Rb2NiS2, (010) film, about 11 Å thick (on the ordered crystal's own axes), with O for the outermost S by HSE -> calculated lowest direct bandgap 1.036 eV
Cd$_{2}$N$_{3}$Ta (#12) by GGA-PBEsol -> unit-cell edge length a 5.607 Å, b-axis lattice constant 9.750 Å, unit-cell edge length c 5.765 Å, density ρ 9.998 g/cm3, average nearest-neighbor distance 2.173 Å, conventional unit cell angle β 109.3 degrees
L12-ordered Au$_{3}$Cu, point defect Sc$_{Au}$, 1/24 substitution by HSE -> energy of substitution -1.84 eV
K2NiF4-type C2S, point defect Sb$_{Si}$, 1/5 substitution by r²SCAN -> unit-cell edge length a 3.675 Å, unit-cell edge length c 11.74 Å, average distance from the dopant site to its 6 nearest neighbors 2.036 Å, relative variation of the volume per atom 7.141 %